According to DFT-r2SCAN, Ta<sub>8</sub>Zn in No. 139 has a closest Ta–Ta contact distance of 2.83 Å and a Ta–Zn nearest-neighbor distance of 2.83 Å. According to DFT-r2SCAN, Sc<sub>2</sub>Co in No. 139 has a Sc–Co nearest-neighbor distance of 2.71 Å. According to DFT-r2SCAN, TlBi2InO6 in R3 has an In–O nearest-neighbor distance of 2.13 Å, a Tl–O nearest-neighbor distance of 2.19 Å and a Bi–O nearest-neighbor distance of 2.25 Å. At the r2SCAN+rVV10 level, Sr<sub>3</sub>Pd<sub>2</sub>Sb<sub>4</sub> in No. 12 shows a Pd–Sb nearest-neighbor distance of 2.71 Å, a Sr–Pd nearest-neighbor distance of 3.12 Å and a Sr–Sb nearest-neighbor distance of 3.38 Å.